Compound; Symmetry; System; Theory; Remark; Change in fault energy per 1% of sites, estimated for a dilute random solid solution [mJ/m²]
Ru (ruthenium); P6₃/mmc, No. 194; Be substituting for Ru at the I2 intrinsic stacking fault on (0001); r2SCAN; this method missed its lab check; -14.4
Cu; Fm-3m; Ni on Cu's site at the intrinsic stacking fault on (111); r2SCAN; this method missed its lab check; 1.2
Rh (rhodium); Fm3̄m, No. 225; Ag_Rh at the (111) CTB; r2SCAN; this method missed its lab check; -0.9
Al (aluminum); Fm3̄m, No. 225; Be_Al at the ISF on the (111) plane; r2SCAN (VASP); this method missed its lab check; 3.0